WTa3Co7Cu [P3m1, #156] was studied in DFT-PBEsol, where its volume equals 12.2 Å³ per atom.
Na2FeH4 [I4/mmm, #139] was studied in DFT-PBEsol, where its volume equals 9.3 Å³ per atom.